rev-vdW-DF2 gives the calcium lead molybdenum oxide CaPb3Mo2O10 (space group Pmm2, No. 25) (remark: doubtful: the cell and its end members may not have kept one structure) an energy of mixing ΔE_mix (reference states: Pb2MoO5 and Ca2MoO5, both in space group I4mm) of 0.148 meV atom⁻¹.

r²SCAN+rVV10 gives Ca3PbMo2O10 (space group Pmm2) (remark: doubtful: the cell and its end members may not have kept one structure) an energy of mixing ΔE_mix (reference states: Pb2MoO5 and Ca2MoO5, both in space group I4mm) of 1.188 meV atom⁻¹.